PBEsol molecular dynamics run on bare monoclinic HfO2(-111), one impact of a neutral 25 eV C atom, incident along the normal, aimed at a point 0.1 Å from the highest Hf atom, on a line that passes 1.69 Å from O at the top and 0.10 Å from Hf 0.9 Å below the top, slab at 0 K (remark: not checked against measurements; one trajectory, not a mean) finished: greatest depth of the C (below the host's highest atom, negative above it) = -0.25 Å, greatest recoil energy of any of the slab's atoms = 5.78 eV